{"formula": "inward migration of atomic oxygen at the (10-10) surface of ruthenium", "case": "O overlayer of areal density 10.1 nm⁻² (7 atoms per cell), most weakly held atom penetrating from its optimal site on the surface to its optimal site no more than 2.15 Å beneath it, remainder left adsorbed", "xc": "RPBE on rescaled rev-vdW-DF2 geometries", "remark": "not checked against measurements; a lower route may have been missed; the saddle leads to a state with another adatom moved", "overall barrier (without zero-point energy) [eV]": 2.79}
{"formula": "the gas-phase dissociation Mg(OH)(dmap) → Mg(dmap) + OH", "case": "dmap: 1-dimethylamino-2-propoxo", "xc": "B2GP-PLYP-D3(BJ)//ωB97X-D3(BJ)", "remark": "not checked against measurements", "bond dissociation energy at 0 K [eV]": 4.91}
{"formula": "amorphous HfO2 with 6.7 F per nm²", "case": "band of the antisymmetric Hf-O stretch of O bonded to three Hf (mixed with the Hf-F stretch of F bonded to Hf; one mode per cell), 1.2 nm² cell", "xc": "r²SCAN+rVV10", "remark": "one small patch, and a learned potential made the glass", "mean length of the stretching bonds [Å]": 2.011, "Cartesian force constant between the bond's two atoms (along the bond) [eV/Å²]": 14.3, "share of the named motion in the band [%]": 62}
{"formula": "reaction HI* → H* + I* on Si-terminated IrSi(011) (axes b < a < c) precovered with 8.9 I per nm²", "case": "cell cross-section 1.57 nm^2", "xc": "RPBE//rev-vdW-DF2", "remark": "not checked against measurements; the layer rearranges into a higher form than its reference, and a lower one may exist", "reaction energy (each species adsorbed separately) [eV]": 0.61}